Task: estimate the transition-state theory on rev-vdW-DF2//r2SCAN+rVV10 result for the reaction MoO2Br2 → MoOBr2(H)* + O* (in which its Mo-O bond parts, with what it took from the surface in brackets) on 2×1-reconstructed Si(100) with both atoms of each dimer terminated by one H apiece (1.18 nm² cell, gas at 10 Pa) (remark: this method missed its lab check on sticking probabilities).
Answer: log10 of net reaction events per site per second at 150 °C, disregarding competing reactions -6.9, log10 of net reaction events per site per second at 250 °C, disregarding competing reactions -5.8, log10 of net reaction events per site per second at 350 °C, disregarding competing reactions -5.3 and log10 of net reaction events per site per second at 450 °C, disregarding competing reactions -6.0

Q: What does r2SCAN+rVV10 give for a C atom (in C2H4O; bonded to H, O and C, and to O of the surface) of reacted MeCHO (turned into C2H5O2 (with OH from the slab, on Si)) on silanol-terminated SiO2 (α-cristobalite, (101) face) with 4.9 single ≡Si–OH sites per nm² (coverage 0.61 per nm²) (remark: other products may be lower)?
A: The d(C–H) is 1.10 Å, the d(C–O) is 1.42 Å, the bond length d(C-C) is 1.51 Å, the adsorbate–substrate bond distance d(C–O) is 1.41 Å and the Δz above the uppermost heavy atom of the adsorbate-free surface is 0.9 Å.

Task: estimate the r2SCAN meta-GGA result for H_i in a-In-Ga-Zn-O (In:Ga:Zn = 1:4:1) (charge -1, with H bonded to Ga at 1.57 Å, and 2.34 Å from the nearest O) (remark: a learned potential made the glass; this method's wavenumbers just missed their lab check).
Answer: ω_max of H (harmonic) 1854 cm-1 and net atomic charge of H from Bader analysis -0.41 e

Q: What does r2SCAN+rVV10 give for Ge(100)-(2×1) with one Cl on each dimer atom and adsorbed HBr (coverage 0.78 per nm², intact)?
A: The net charge of the adsorbed species by Bader partitioning is 0.01 e and the change in vacuum level on adsorption is 0.18 eV.

Task: estimate the r2SCAN-D4//ωB97X-D3(BJ) result for e + ZrCl4(AsH3) → AsH3 + ZrCl4+ + 2e (dissociative ionization, gas phase) (remark: not checked against measurements).
Answer: thermodynamic threshold energy at 0 K 11.33 eV

Q: What does transition-state theory with Eckart tunneling on ωB97M-V//ωB97X-D3(BJ) give for the homogeneous gas-phase protolytic reaction between GeH4 and HCl producing GeH3Cl and H2 (remark: this method missed its lab check on rates)?
A: The log₁₀ of the second-order rate constant (cm³ molecule⁻¹ s⁻¹) in the infinite-pressure limit at 100 °C is -35.6, the log₁₀ of the second-order rate constant (cm³ molecule⁻¹ s⁻¹) in the infinite-pressure limit at 200 °C is -30.5, the log₁₀ of the second-order rate constant (cm³ molecule⁻¹ s⁻¹) in the infinite-pressure limit at 300 °C is -27.2 and the log₁₀ of the second-order rate constant (cm³ molecule⁻¹ s⁻¹) in the infinite-pressure limit at 400 °C is -24.8.

Q: What does transition-state theory on r2SCAN+rVV10 give for the reaction MoO2Cl2 → MoOCl2* + O* at a full inhibitor layer of butanal (bound by butanal → C4H7O* + ½ H2; 5.9 per nm²) on clean (110) surface of molybdenum (1.54 nm² cell, gas at 10 Pa) (remark: not checked against measurements; from a constrained structure, not a true saddle; the adsorbed precursor is ionized, so this holds only at about one per cell; the rate leaves out the wait in a deeper state, so may be far too fast; the top may be a constrained point on the way into the layer; with estimated vibrations)?
A: The log10 of net reaction events per site per second at 250 °C, disregarding competing reactions is -6.5, the log10 of net reaction events per site per second at 400 °C, disregarding competing reactions is -5.3 and the log10 of net reaction events per site per second at 550 °C, disregarding competing reactions is -4.4.

Task: estimate the HSE06-D3(BJ)//r2SCAN+rVV10 result for the reaction [C6H5S]* + HfCl4 → Cl* + [C6H5S]HfCl3 at a full inhibitor layer of benzenethiol (bound by PhSH + NH2* → C6H5S* + NH3; 3.4 per nm²), less one molecule per cell, on a-Si3N4 surface bearing 4.3 NH2 groups and 4.3 NH groups per nm² (1.16 nm² cell) (remark: not checked against measurements; an unconfirmed saddle; its edge-sharing tetrahedra may be unusually reactive; one patch of a glass that a learned potential made; the slab has a lower form).
Answer: TS energy relative to separated reactants 0.39 eV and Ea from the adsorbed state 1.94 eV

Q: What does ωB97M-V//ωB97X-D3(BJ) give for the gas-phase dissociation Ti(NH2)2(NMe2)2⁻ → Ti(NH2)2(NMe2)⁻ + NMe2 (remark: not checked against measurements; a ground state's spin is unsure; spin-contaminated)?
A: The dissociation energy D_0 is 3.60 eV.

Q: What does r2SCAN+rVV10 give for P21/c-HfO2 (clamped to the polar phase's (001) plane at -3% biaxial strain, in its own lowest orientation)?
A: The theoretical density is 10.624 g/cm3 and the effective polar phonon wavenumber is 371 cm-1.

Task: estimate the rev-vdW-DF2 result for SiBr2I adsorbed on the Si-terminated (10-11) surface of hexagonal MoSi2 (remark: the surface itself rearranges; some starts fell apart, so it may be short-lived).
Answer: nearest-neighbour distance from adsorbate Si to surface Si 2.36 Å, shortest I–Si bond length between adsorbate and surface 2.89 Å, shortest I–Mo bond length between adsorbate and surface 2.91 Å, length of the Br–Si bond in the adsorbed state 2.25 Å and length of the Si–I bond in the adsorbed state 2.68 Å

Task: estimate the LAK on r2SCAN geometries result for an In atom (bonded to 5 O and 1 H; to 6 O without the defect; 2.33 Å from the defect) at an O vacancy holding one H (charge +1; as H on metal; the missing O was bonded to 2 In and 2 Zn; nearest metals Zn at 1.7 Å, In at 2.5 Å, In at 2.7 Å, Zn at 2.8 Å and Ga at 3.1 Å) in amorphous In-Ga-Zn oxide (In:Ga:Zn = 5:1:3) (remark: such values missed their lab check, which had only other elements; a learned potential made the glass; includes a lasting rearrangement of the glass; the sign means little, as η is near 1).
Answer: ¹¹⁵In NQCC (C_Q) 214 MHz

Task: estimate the r2SCAN+rVV10 result for the reaction Si-OH + HCl → Si-Cl + H2O of one molecule with one Si-OH bond in amorphous SiO2 (OH/Si = 1/6, modeled as Si36O75H6) (at one 1.62 Å bond picked for a low product, with the attacked Si bonded to 4 O, and the leaving O to 1 H and 1 Si at an angle of 124° to the bond, with the molecule beside it, before it reacts) (remark: the glass is a bond-switching model).
Answer: Bader atomic charge Q of the attacked silicon centre 3.26 e, Bader charge of the leaving oxygen -1.48 e, partial charge (Bader) on the molecule's Cl -0.38 e and Bader charge on the transferred H atom 0.39 e

Q: What does LAK ΔSCF on r2SCAN geometries give for an O atom (neighbours Zn at 1.98 Å (which has 4 O), Zn at 1.99 Å (4 O), Zn at 2.06 Å (3 O), In at 2.10 Å (5 O); 2.74 Å from the defect) at an O vacancy (charge 0; the missing O was bonded to 2 In and 2 Zn; nearest metals Zn at 1.6 Å, Zn at 1.8 Å, In at 1.9 Å, In at 2.8 Å and Zn at 2.9 Å) in amorphous In-Zn-O with In:Zn = 1:3 (remark: not checked against measurements; a learned potential made the glass)?
A: The O 1s XPS binding energy shift vs. the mean over O atoms in the defect-free film is 0.20 eV.

Q: What does r2SCAN meta-GGA give for the Ir-Ir contact between fcc (111) faces with interfacial Si at 12.1 at/nm² (listed from the bottom up, close-packed rows parallel, the two leads twinned) (remark: this method missed its lab check; an idealized interface)?
A: The W_sep at the weakest cut is 3.71 J m⁻².

Q: What does r2SCAN+rVV10 give for polar Pca2₁ Hf0.5Zr0.5O2 containing Ga on 6.25% of cation sites together with compensating O-site vacancies on 1.56% of O sites ((111) film at +1% biaxial strain, one quasi-random Hf15Zr15Ga2O63 cell)?
A: The mean atomic charge of Ga from Bader analysis is 2.00 e, the mean atomic charge of Hf from Bader analysis is 2.73 e, the mean atomic charge of Zr from Bader analysis is 2.69 e and the mean atomic charge of O from Bader analysis is -1.35 e.

Task: estimate the r2SCAN meta-GGA result for an O atom (neighbours Zn at 1.96 Å (which has 4 O), Zn at 1.99 Å (5 O), In at 2.08 Å (4 O), Zn at 2.16 Å (4 O); 3.14 Å from the defect) at an O vacancy holding one H (charge +1; as H on metal; the missing O was bonded to 2 In and 1 Ga; nearest metals Ga at 1.5 Å, In at 2.2 Å, In at 2.7 Å, Ga at 3.5 Å and Ga at 3.6 Å) in amorphous InGaZnO4 (cooled at 270 K/ps) (remark: such values missed their lab check; a learned potential made the glass).
Answer: ¹⁷O quadrupolar coupling constant C_Q -3.25 MHz and asymmetry ηQ of the quadrupole coupling tensor 0.65

Task: estimate the r2SCAN + T-matrix and Boltzmann transport result for La on Ga's site in beta-Ga2O3 in C2/m (octahedral Ga site, neutral, averaged over directions) (remark: this method missed its lab check).
Answer: lattice contribution to the thermal conductivity at room temperature with 1 × 10¹⁷ defects per cm³ 18.7 W m-1 K-1, lattice thermal conductivity κL (300 K, 1e18 defects/cm³) 18.6 W m-1 K-1, κ_lat(300 K) at a defect concentration of 1×10¹⁹ cm⁻³ 17.4 W m-1 K-1, κ_latt(300 K) at a defect concentration of 1×10²⁰ cm⁻³ 12.7 W m-1 K-1 and phononic thermal conductivity at room temperature with 1 × 10²¹ defects per cubic centimetre 5.60 W m-1 K-1

Task: estimate the optB88-vdW//rev-vdW-DF2 result for Al(CH3)_ads → Al_ads + CH3_ads on Al/Co-terminated CoAl(110) (remark: the same calculation in rev-vdW-DF2 missed its lab check).
Answer: activation barrier relative to the adsorbed reactant 1.37 eV

Task: estimate the r2SCAN + Boltzmann transport with a constant relaxation time result for HfPtAl in P-62m, No. 189 (r2SCAN structure) (remark: this method missed its lab check on Hall coefficients for a constant mean free path; so anisotropic that a polycrystal's value can lie far from the mean).
Answer: weak-field ordinary Hall coefficient at 295 K with the magnetic field along the a axis 6.13 ×10⁻¹⁰ m³/C, low-field ordinary Hall coefficient RH at 295 K for B ∥ c 11.5 ×10⁻¹⁰ m³/C and directionally averaged low-field Hall coefficient R0 at T = 295 K 7.93 ×10⁻¹⁰ m³/C

Task: estimate the RPBE//rev-vdW-DF2 result for the adsorbate cyclo[CH2CH2CH2CH2CH] on a TiN(100) slab with N and Ti both in the terminating layer (remark: the same calculation in rev-vdW-DF2 missed its lab check).
Answer: formation energy referenced to gas-phase CH4 and H2 5.37 eV

Q: What does r2SCAN+rVV10 give for the C_As defect in alpha-arsenic tritelluride in C2/m, No. 12 (on the 4i site with 3 Te neighbours at a mean 2.67 Å) (remark: a lower state may be missing)?
A: The number of unpaired electrons (q = +1) is 0.0, the number of unpaired electrons (q = 0) is 1, the number of unpaired electrons (q = -1) is 0.0 and the m_loc(C), q = 0, PAW-sphere projection is 0.30 μB.

Task: estimate the r2SCAN meta-GGA result for the Ru-S pair (Ru on Cu's site and S on Cu's site) in copper in Fm-3m, No. 225 (108-site supercell, 3.80 Å apart, on lattice sites 3.57 Å apart, sharing 4 host neighbours).
Answer: change in relaxation volume upon pair formation 0.2 Å3, maximum displacement d_max of the host atoms 0.05 Å, partial charge on ruthenium from Bader analysis -0.28 e, d_min(Ru-Cu) 2.54 Å, displacement of Ru from the ideal lattice site 0.05 Å and partial charge on sulfur from Bader analysis -0.74 e

Task: estimate the r2SCAN-D4//ωB97X-D3(BJ) result for gaseous Ga(NMe2) (name: (dimethylamido)gallium) (remark: not checked against measurements).
Answer: IE_ad 7.32 eV